Computed values

[LAK on r2SCAN geometries] amorphous InGaZnO4, Ga atom (bonded to 5 O; to 6 O without the defect; 2.32 Å from the defect) at an O vacancy holding one H (charge +1; as H on metal; the missing O was bonded to 1 In and 3 Ga; nearest metals Ga at 2.0 Å, Ga at 2.3 Å, Ga at 2.4 Å, In at 2.5 Å and Ga at 3.7 Å) (remark: such values missed their lab check; a learned potential made the glass): quadrupole coupling C_Q of ⁷¹Ga = 16.7 MHz